First-principles data

BiCuO(AsO$_4$) (space group P-1, triclinic) | r²SCAN | conduction-band density-of-states effective mass: 7.8 m_e | N$_c$ at 300 K: 5.5e+20 cm^-3 | CB1–CB2 separation within the CBM spin channel: 0.01 eV | valence-band hole effective mass: 16 m_e | valence band DOS mass: 10 m_e | effective density of states for holes at T = 300 K: 8.4e+20 cm^-3
Cs$_3$TlV$_2$O$_8$ (space group P-3m1, trigonal) | r²SCAN | calculated minimum vertical gap between the valence and conduction bands: 2.95 eV | calculated electronic band gap E$_g$ with SOC included: 2.93 eV
Ca$_5$FeO$_6$ (space group C2/m, monoclinic) | HSE06 | calculated band-gap energy: 3.42 eV
indium gallium aluminum bromide InGaAl2Br8 (space group P-3m1) | r2SCAN+rVV10 | ab-plane hole mass: 3.5 m_e | hole effective mass along c: 8.9 m_e
NaBi3O4At2 (space group Amm2) | r²SCAN | atomic volume: 22.4 Å³/atom
Mg14CrSn (space group Amm2) | r²SCAN | maximum spin moment within an atomic sphere: 4.08 Bohr magnetons
Rb$_2$MgZr$_2$Se$_6$ (space group C2/m, monoclinic) | r2SCAN+rVV10 | Rb 4p PDOS per atom integrated over occupied states: 6.0 | mean energy of the filled rubidium 4p states measured from the valence band edge: -10.94 eV | Zr 4d PDOS per atom integrated over occupied states: 2.6 | Se 4p PDOS per atom integrated over occupied states: 4.9 | mean energy of the filled selenium 4p states measured from the valence band edge: -2.07 eV
C$_9$H$_{11}$MnN$_9$O$_2$ (space group C2/c, monoclinic) | r2SCAN+rVV10 | B/G: 2.39 | v$_l$: 3.89 km s⁻¹ | transverse speed of sound: 2.01 km s⁻¹ | average sound velocity: 2.25 km s⁻¹ | Θ$_D$: 316 K | glass limit of κ$_{lat}$: 0.98 W m-1 K-1
Y12Cu6In (space group Im-3) | r²SCAN | σ$_{abs}$/V for a small spherical nanoparticle in water at λ = 400–700 nm: 23 μm²/μm³ | σ$_{abs}$/V for a small spherical nanoparticle in water at λ = 700–1350 nm: 5.4 μm²/μm³
GdNb$_2$O$_6$ (space group P-1, triclinic) | r²SCAN | compression modulus: 124 GPa
LiSGaF (LiSrGaF$_6$) (space group P-31c, trigonal) | r2SCAN shifted to the HSE06 gap | refractive index n (λ → ∞): 1.42 | optical permittivity ε$_{opt}$: 2.01 | refractive index at 589 nm: 1.42 | birefringence in the long-wavelength limit: 0.003 | Δn at 589 nm: 0.003 | Abbe's number: 110
Li4Mn3SnO8 (space group C2/m) | r2SCAN+U | atomic volume: 9.8 Å³/atom